Computed values

| Crystal | Space group | Case | Method | Remark | Result |
|---|---|---|---|---|---|
| carborundum | P6_3mc | substitutional Si on the C site at the C-core vacancy-type Frank partial, 4H polytype, b = 1/4[0001], line direction ⟨11-20⟩, fault plane (0001), lowest-energy core found, one defect every 12.3 Å along the line | r2SCAN | not checked against measurements | ε(+1/0) − E_VBM,bulk at the core 0.88 eV; ε(+1/0) − E_VBM in the bulk 0.07 eV |
| aluminium antimonide | F-43m | interstitial zinc at the 30° Shockley partial with an aluminum core, Burgers vector 1/6⟨112⟩, line along ⟨110⟩, glide plane (111), core structure: glide set, with its core atoms paired along the line, one defect per 17.5 Å of line | r2SCAN | not checked against measurements | ε(+2/0) − E_VBM,bulk at the core 0.67 eV; ε(+2/+1) − E_VBM in the bulk 0.16 eV; ε(+1/0) − E_VBM in the bulk 0.37 eV |
| aluminium nitride | P6_3mc | carbon interstitial at an a-type edge dislocation threading along [0001], Burgers vector 1/3⟨11-20⟩, line along [0001], glide plane (1-100), core structure: 4 ring, one defect per 10.0 Å of line | r2SCAN | not checked against measurements | ε(0/-1) − E_VBM in the bulk 3.11 eV; ε(-1/-2) − E_VBM in the bulk 3.68 eV |